Computed values

At the r2SCAN level, PaRb₂F₇ (No. 15) shows a B/G ratio of 2.83, a longitudinal elastic wave velocity (v_l) of 3.27 km/s, a shear wave velocity of 1.60 km/s, an average elastic wave velocity v_m of 1.80 km/s, a Debye temperature of 210 K and a minimum lattice thermal conductivity of 0.55 W/m-K.
At the r2SCAN level, Sn₃Pd₄Sc₂ (No. 164) (remark: metallic, and in good metals electrons carry most of the heat) shows a B/G ratio of 6.45, a longitudinal elastic wave velocity (v_l) of 4.03 km/s, a shear wave velocity of 1.44 km/s, an average elastic wave velocity v_m of 1.64 km/s, a Debye temperature of 185 K and a minimum lattice thermal conductivity of 0.55 W/m-K.
At the r²SCAN+rVV10 level, Ge₂Sb₂Se₅ (No. 164) shows a B/G ratio of 1.51, a longitudinal elastic wave velocity (v_l) of 3.67 km/s, a shear wave velocity of 2.18 km/s, an average elastic wave velocity v_m of 2.41 km/s, a Debye temperature of 246 K and a minimum lattice thermal conductivity of 0.52 W/m-K.
According to r2SCAN, RbSrCO₃F (No. 187) has a B/G ratio of 2.02, a longitudinal elastic wave velocity (v_l) of 4.78 km/s, a shear wave velocity of 2.61 km/s, an average elastic wave velocity v_m of 2.91 km/s, a Debye temperature of 340 K and a minimum lattice thermal conductivity of 0.86 W/m-K.
At the r²SCAN+rVV10 level, C₆H₄CdN₄S₂ (No. 11) shows a B/G ratio of 2.09, a longitudinal elastic wave velocity (v_l) of 3.03 km/s, a shear wave velocity of 1.64 km/s, an average elastic wave velocity v_m of 1.83 km/s, a Debye temperature of 228 K and a minimum lattice thermal conductivity of 0.62 W/m-K.
According to r²SCAN+U, MgMn2F6 (P42/mnm) has a B/G ratio of 2.77, a longitudinal elastic wave velocity (v_l) of 6.27 km/s, a shear wave velocity of 3.10 km/s, an average elastic wave velocity v_m of 3.48 km/s, a Debye temperature of 448 K and a minimum lattice thermal conductivity of 1.3 W/m-K.
At the r2SCAN level, Ca2Pd2Cu4P5 (I4/mmm) (remark: metallic, and in good metals electrons carry most of the heat) shows a B/G ratio of 2.04, a longitudinal elastic wave velocity (v_l) of 5.71 km/s, a shear wave velocity of 3.11 km/s, an average elastic wave velocity v_m of 3.47 km/s, a Debye temperature of 414 K and a minimum lattice thermal conductivity of 1.1 W/m-K.
At the r²SCAN+rVV10 level, NaCHN4·H2O (Pmma) shows a B/G ratio of 2.47, a longitudinal elastic wave velocity (v_l) of 5.00 km/s, a shear wave velocity of 2.57 km/s, an average elastic wave velocity v_m of 2.87 km/s, a Debye temperature of 397 K and a minimum lattice thermal conductivity of 1.2 W/m-K.
According to r2SCAN, arsenopyrite-type FeAsTe has a B/G ratio of 1.19, a longitudinal elastic wave velocity (v_l) of 5.60 km/s, a shear wave velocity of 3.52 km/s, an average elastic wave velocity v_m of 3.88 km/s, a Debye temperature of 441 K and a minimum lattice thermal conductivity of 1.0 W/m-K.
According to r2SCAN, WV (No. 74) (remark: metallic, and in good metals electrons carry most of the heat) has a B/G ratio of 3.41, a longitudinal elastic wave velocity (v_l) of 5.13 km/s, a shear wave velocity of 2.35 km/s, an average elastic wave velocity v_m of 2.65 km/s, a Debye temperature of 324 K and a minimum lattice thermal conductivity of 0.92 W/m-K.
According to r²SCAN+rVV10, C9H11ClN4 (P-1) has a B/G ratio of 2.69, a longitudinal elastic wave velocity (v_l) of 3.34 km/s, a shear wave velocity of 1.67 km/s, an average elastic wave velocity v_m of 1.87 km/s, a Debye temperature of 261 K and a minimum lattice thermal conductivity of 0.82 W/m-K.
At the r2SCAN level, Zn₁₆AgCa₂ (No. 160) (remark: metallic, and in good metals electrons carry most of the heat) shows a B/G ratio of 1.91, a longitudinal elastic wave velocity (v_l) of 4.50 km/s, a shear wave velocity of 2.50 km/s, an average elastic wave velocity v_m of 2.79 km/s, a Debye temperature of 329 K and a minimum lattice thermal conductivity of 0.83 W/m-K.
According to r²SCAN+rVV10, ordered SrSn₀.₅Ge₀.₅Te₂ (No. 10) has a B/G ratio of 1.63, a longitudinal elastic wave velocity (v_l) of 3.74 km/s, a shear wave velocity of 2.18 km/s, an average elastic wave velocity v_m of 2.41 km/s, a Debye temperature of 223 K and a minimum lattice thermal conductivity of 0.43 W/m-K.
According to r²SCAN+rVV10, ordered Ga₀.₅Al₀.₅Se₀.₅S₀.₅ (No. 156) has a B/G ratio of 1.70, a longitudinal elastic wave velocity (v_l) of 3.97 km/s, a shear wave velocity of 2.28 km/s, an average elastic wave velocity v_m of 2.53 km/s, a Debye temperature of 264 K and a minimum lattice thermal conductivity of 0.58 W/m-K.
According to r²SCAN+rVV10, WOF₄ (tungsten(VI) oxytetrafluoride) (No. 79) has a B/G ratio of 1.34, a longitudinal elastic wave velocity (v_l) of 2.88 km/s, a shear wave velocity of 1.76 km/s, an average elastic wave velocity v_m of 1.95 km/s, a Debye temperature of 245 K and a minimum lattice thermal conductivity of 0.64 W/m-K.
According to r2SCAN, AlNiSrSi₂ (No. 119) (remark: metallic, and in good metals electrons carry most of the heat) has a B/G ratio of 1.46, a longitudinal elastic wave velocity (v_l) of 6.40 km/s, a shear wave velocity of 3.83 km/s, an average elastic wave velocity v_m of 4.24 km/s, a Debye temperature of 485 K and a minimum lattice thermal conductivity of 1.2 W/m-K.